DFT results

a collision-limit estimate on r²SCAN-D4//PBE0-D3(BJ) run on the gas-phase reaction GaH3(SMe2) → GaH3 + Me2S (remark: not checked against measurements) finished: log10 of the upper limit to the high-pressure-limit rate constant (s⁻¹) at 200 °C = 7.6, log10 of the upper limit to the high-pressure-limit rate constant (s⁻¹) at 300 °C = 9.2, log10 of the upper limit to the high-pressure-limit rate constant (s⁻¹) at 400 °C = 10.3
a collision-limit estimate on r²SCAN-D4//PBE0-D3(BJ) run on the gas-phase reaction Ti(NMe2)3(NEt2) → Ti(NMe2)3 + NEt2 (remark: not checked against measurements) finished: log10 of the upper limit to the high-pressure-limit rate constant (s⁻¹) at 200 °C = -15.4, log10 of the upper limit to the high-pressure-limit rate constant (s⁻¹) at 300 °C = -9.2, log10 of the upper limit to the high-pressure-limit rate constant (s⁻¹) at 400 °C = -4.9
a collision-limit estimate on r²SCAN-D4//PBE0-D3(BJ) run on the gas-phase reaction ZrBr2 → ZrBr + Br (remark: not checked against measurements; a ground state's spin is unsure; spin-orbit coupling is treated only roughly) finished: log10 of the upper limit to the high-pressure-limit rate constant (s⁻¹) at 200 °C = -34.0, log10 of the upper limit to the high-pressure-limit rate constant (s⁻¹) at 300 °C = -25.3, log10 of the upper limit to the high-pressure-limit rate constant (s⁻¹) at 400 °C = -19.2
a collision-limit estimate on r²SCAN-D4//PBE0-D3(BJ) run on gas-phase reaction GaH2(OtBu) → GaH(OtBu) + H (remark: not checked against measurements) finished: log10 of the upper limit to the high-pressure-limit rate constant (s⁻¹) at 200 °C = -18.1, log10 of the upper limit to the high-pressure-limit rate constant (s⁻¹) at 300 °C = -12.0, log10 of the upper limit to the high-pressure-limit rate constant (s⁻¹) at 400 °C = -7.8
a collision-limit estimate on ωB97M(2)//PBE0-D3(BJ) run on gas-phase reaction Rh(EtCp)(CO)2 → Rh(EtCp)(CO) + CO (remark: not checked against measurements; a ground state's spin is unsure) finished: log10 of the upper limit to the high-pressure-limit rate constant (s⁻¹) at 200 °C = -7.3, log10 of the upper limit to the high-pressure-limit rate constant (s⁻¹) at 300 °C = -2.9, log10 of the upper limit to the high-pressure-limit rate constant (s⁻¹) at 400 °C = 0.3
a collision-limit estimate on ωB97M(2)//PBE0-D3(BJ) run on gas-phase reaction [Sb(OH)3]2 → 2 Sb(OH)3 (remark: not checked against measurements; at the collision or kT/h limit) finished: log10 of the upper limit to the high-pressure-limit rate constant (s⁻¹) at 200 °C = 13.0
a collision-limit estimate on CCSD(T)//PBE0-D3(BJ) run on gas-phase reaction In(CF3)3 → In(CF3)2 + CF3 (remark: not checked against measurements) finished: log10 of the upper limit to the high-pressure-limit rate constant (s⁻¹) at 200 °C = -7.7, log10 of the upper limit to the high-pressure-limit rate constant (s⁻¹) at 300 °C = -3.1, log10 of the upper limit to the high-pressure-limit rate constant (s⁻¹) at 400 °C = 0.1
a collision-limit estimate on r²SCAN-D4//PBE0-D3(BJ) run on gas-phase reaction AuMe(N2) → AuMe + N2 (remark: not checked against measurements) finished: log10 of the upper limit to the high-pressure-limit rate constant (s⁻¹) at 200 °C = 9.2, log10 of the upper limit to the high-pressure-limit rate constant (s⁻¹) at 300 °C = 10.5, log10 of the upper limit to the high-pressure-limit rate constant (s⁻¹) at 400 °C = 11.4
a collision-limit estimate on r²SCAN-D4//PBE0-D3(BJ) run on gas-phase reaction Ti(iBu)4 → Ti(iBu)3 + iBu (remark: not checked against measurements) finished: log10 of the upper limit to the high-pressure-limit rate constant (s⁻¹) at 200 °C = -6.4, log10 of the upper limit to the high-pressure-limit rate constant (s⁻¹) at 300 °C = -1.6, log10 of the upper limit to the high-pressure-limit rate constant (s⁻¹) at 400 °C = 1.8
a collision-limit estimate on CCSD(T)//PBE0-D3(BJ) run on gas-phase reaction [Zn(SiH3)2]2 → 2 Zn(SiH3)2 (remark: not checked against measurements; at the collision or kT/h limit) finished: log10 of the upper limit to the high-pressure-limit rate constant (s⁻¹) at 400 °C = 13.1
a collision-limit estimate on CCSD(T)//PBE0-D3(BJ) run on gas-phase reaction FeCpCl(CO)2 → FeCp(CO)2 + Cl (remark: not checked against measurements; a large T1 diagnostic) finished: log10 of the upper limit to the high-pressure-limit rate constant (s⁻¹) at 200 °C = -15.7, log10 of the upper limit to the high-pressure-limit rate constant (s⁻¹) at 300 °C = -10.0, log10 of the upper limit to the high-pressure-limit rate constant (s⁻¹) at 400 °C = -5.9
a collision-limit estimate on PBE0-D3(BJ) run on gas-phase reaction MoO(OH)4 → MoO(OH)3 + OH (remark: not checked against measurements) finished: log10 of the upper limit to the high-pressure-limit rate constant (s⁻¹) at 200 °C = -13.3, log10 of the upper limit to the high-pressure-limit rate constant (s⁻¹) at 300 °C = -7.7, log10 of the upper limit to the high-pressure-limit rate constant (s⁻¹) at 400 °C = -3.8
a collision-limit estimate on PBE0-D3(BJ) run on gas-phase reaction MgCp2(OH2) → MgCp2 + H2O (remark: not checked against measurements; at the collision or kT/h limit) finished: log10 of the upper limit to the high-pressure-limit rate constant (s⁻¹) at 200 °C = 13.0
a collision-limit estimate on ωB97M-V//PBE0-D3(BJ) run on gas-phase reaction P(OMe)3 → P(OMe)2 + OMe (remark: not checked against measurements) finished: log10 of the upper limit to the high-pressure-limit rate constant (s⁻¹) at 200 °C = -23.2, log10 of the upper limit to the high-pressure-limit rate constant (s⁻¹) at 300 °C = -15.8, log10 of the upper limit to the high-pressure-limit rate constant (s⁻¹) at 400 °C = -10.6
a collision-limit estimate on ωB97M-V//PBE0-D3(BJ) run on gas-phase reaction [SrH2]2 → 2 SrH2 (remark: not checked against measurements) finished: log10 of the upper limit to the high-pressure-limit rate constant (s⁻¹) at 200 °C = -8.1, log10 of the upper limit to the high-pressure-limit rate constant (s⁻¹) at 300 °C = -3.6, log10 of the upper limit to the high-pressure-limit rate constant (s⁻¹) at 400 °C = -0.5
a collision-limit estimate on PBE0-D3(BJ) run on the gas-phase reaction TaCl4(NEtMe) → TaCl3(NEtMe) + Cl (remark: not checked against measurements) finished: log10 of the upper limit to the high-pressure-limit rate constant (s⁻¹) at 200 °C = -23.4, log10 of the upper limit to the high-pressure-limit rate constant (s⁻¹) at 300 °C = -16.4, log10 of the upper limit to the high-pressure-limit rate constant (s⁻¹) at 400 °C = -11.5
a collision-limit estimate on PBE0-D3(BJ) run on gas-phase reaction SiPhCl3 → SiCl3 + Ph (remark: not checked against measurements) finished: log10 of the upper limit to the high-pressure-limit rate constant (s⁻¹) at 200 °C = -26.1, log10 of the upper limit to the high-pressure-limit rate constant (s⁻¹) at 300 °C = -18.1, log10 of the upper limit to the high-pressure-limit rate constant (s⁻¹) at 400 °C = -12.6
a collision-limit estimate on ωB97M(2)//PBE0-D3(BJ) run on gas-phase reaction Ga(CH2SiMe3)Cl2 → GaCl2 + CH2SiMe3 (remark: not checked against measurements) finished: log10 of the upper limit to the high-pressure-limit rate constant (s⁻¹) at 200 °C = -16.7, log10 of the upper limit to the high-pressure-limit rate constant (s⁻¹) at 300 °C = -10.3, log10 of the upper limit to the high-pressure-limit rate constant (s⁻¹) at 400 °C = -5.8
a collision-limit estimate on ωB97M-V//PBE0-D3(BJ) run on gas-phase reaction Rh(MeCp)(chd) → Rh(chd) + MeCp, chd: 1,3-cyclohexadiene (remark: not checked against measurements; unsure, as CCSD(T) disagrees; a structure keeps a stray imaginary mode) finished: log10 of the upper limit to the high-pressure-limit rate constant (s⁻¹) at 200 °C = -26.0, log10 of the upper limit to the high-pressure-limit rate constant (s⁻¹) at 300 °C = -17.8, log10 of the upper limit to the high-pressure-limit rate constant (s⁻¹) at 400 °C = -12.0
a collision-limit estimate on ωB97M(2)//PBE0-D3(BJ) run on the gas-phase reaction Te(tBu)Cl → TeCl + tBu (remark: not checked against measurements; spin-orbit coupling is treated only roughly) finished: log10 of the upper limit to the high-pressure-limit rate constant (s⁻¹) at 200 °C = -4.6, log10 of the upper limit to the high-pressure-limit rate constant (s⁻¹) at 300 °C = -0.5, log10 of the upper limit to the high-pressure-limit rate constant (s⁻¹) at 400 °C = 2.4
a collision-limit estimate on r²SCAN-D4//PBE0-D3(BJ) run on gas-phase reaction RhCp(C2Me2)(CO) → RhCp(C2Me2) + CO, C2Me2: 2-butyne (remark: not checked against measurements) finished: log10 of the upper limit to the high-pressure-limit rate constant (s⁻¹) at 200 °C = 1.5, log10 of the upper limit to the high-pressure-limit rate constant (s⁻¹) at 300 °C = 4.3, log10 of the upper limit to the high-pressure-limit rate constant (s⁻¹) at 400 °C = 6.2
a collision-limit estimate on PBE0-D3(BJ) run on gas-phase reaction TaF → Ta + F (remark: not checked against measurements; spin-orbit coupling is treated only roughly) finished: log10 of the upper limit to the high-pressure-limit rate constant (s⁻¹) at 200 °C = -45.4, log10 of the upper limit to the high-pressure-limit rate constant (s⁻¹) at 300 °C = -34.8, log10 of the upper limit to the high-pressure-limit rate constant (s⁻¹) at 400 °C = -27.3
a collision-limit estimate on ωB97M(2)//PBE0-D3(BJ) run on gas-phase reaction Ir(thd)(cod) → Ir(cod) + thd, cod: 1,5-cyclooctadiene, thd: 2,2,6,6-tetramethyl-3,5-heptanedionato (remark: not checked against measurements) finished: log10 of the upper limit to the high-pressure-limit rate constant (s⁻¹) at 200 °C = -35.8, log10 of the upper limit to the high-pressure-limit rate constant (s⁻¹) at 300 °C = -25.5, log10 of the upper limit to the high-pressure-limit rate constant (s⁻¹) at 400 °C = -18.3
a collision-limit estimate on r²SCAN-D4//PBE0-D3(BJ) run on gas-phase reaction SeH(OSiMe3) → SeH + OSiMe3 (remark: not checked against measurements) finished: log10 of the upper limit to the high-pressure-limit rate constant (s⁻¹) at 200 °C = -9.5, log10 of the upper limit to the high-pressure-limit rate constant (s⁻¹) at 300 °C = -4.8, log10 of the upper limit to the high-pressure-limit rate constant (s⁻¹) at 400 °C = -1.5